Computed values

| crystal | space group | system | method | remark | result |
|---|---|---|---|---|---|
| beta-silicon nitride | P63/m | Al-for-Si substitution (AlSi) | DFT-HSE06 | not checked against measurements | 0–0 transition energy for electron capture starting from charge state 0 5.16 eV; lattice reorganization energy λ (e⁻ capture, initial q = 0) 0.87 eV; mean phonon energy of the q → q − 1 electron-capture transition with q = 0 90 meV; HR factor S, lower limit (e⁻ capture, charge state 0) 9.7; classical electron capture barrier ΔE_b (initial charge 0) 5.25 eV; luminescence band maximum for radiative capture of an electron by the defect with charge 0 4.28 eV |
| 4H-silicon carbide | - | O-for-C substitution (OC), substitutional site 2b, coordination number 4 with Si ligands, mean bond length at the site 1.88 Å | DFT-HSE06 | - | no-phonon line energy for hole trapping by the defect in charge state +1 2.13 eV; E_rel (h⁺ capture at q = +1) 0.53 eV; ⟨ħω⟩ (h⁺ capture, initial q = +1) 69 meV; Huang–Rhys factor S (lower bound, hole capture, q = +1) 7.6; classical activation energy for non-radiative capture of a hole by the defect with charge +1 1.20 eV; PL peak position for radiative hole capture by the +1 charge state 1.60 eV |
| h-boron nitride | P63/mmc | Cr interstitial (Cr_{i}) | DFT-HSE06 | a lower state may be missing; this method missed its lab check on levels | 0–0 transition energy for electron capture starting from charge state +2 4.03 eV; lattice reorganization energy λ (e⁻ capture, initial q = +2) 0.77 eV; mean phonon energy of the q → q − 1 electron-capture transition with q = +2 91 meV; classical electron capture barrier ΔE_b (initial charge +2) 3.46 eV; luminescence band maximum for radiative capture of an electron by the defect with charge +2 3.26 eV; emission linewidth at 300 K for electron capture by the +2 charge state 0.64 eV |
| HfO2 | Pca21 | Cr on Hf's site | DFT-HSE06 | this method missed its lab check on levels | no-phonon line energy for hole trapping by the defect in charge state -2 4.31 eV; E_rel (h⁺ capture at q = -2) 1.37 eV; ⟨ħω⟩ (h⁺ capture, initial q = -2) 58 meV; Huang–Rhys factor S (lower bound, hole capture, q = -2) 23.7; classical activation energy for non-radiative capture of a hole by the defect with charge -2 1.57 eV; PL peak position for radiative hole capture by the -2 charge state 2.94 eV |
| ZrO2 (zirconia) | Pca21 | K interstitial (K_{i}) | r2SCAN with HSE06 band edges + a polaron self-interaction correction | a lower state may be missing; the carriers may be the host's own | no-phonon line energy for hole trapping by the defect in charge state 0 4.25 eV; E_rel (h⁺ capture at q = 0) 1.03 eV; ⟨ħω⟩ (h⁺ capture, initial q = 0) 61 meV; Huang–Rhys factor S (lower bound, hole capture, q = 0) 16.9; classical activation energy for non-radiative capture of a hole by the defect with charge 0 2.51 eV; luminescence band width at 300 K for capture of a hole by the defect with charge 0 0.65 eV |